## a-InGaZnO (In:Ga:Zn = 3:1:1), O atom (bonded to 1 In and 2 Ga; 2.98 Å from the defect) at an O vacancy (charge 0; the missing O was bonded to 4 In; nearest metals In at 1.8 Å, In at 1.9 Å, In at 2.3 Å, In at 2.8 Å and Zn at 3.8 Å)
LAK on r2SCAN geometries results
remark: such values missed their lab check; a learned potential made the glass; the structure isn't a minimum in HSE06; includes a lasting rearrangement of the glass
¹⁷O C_Q: 5.14 MHz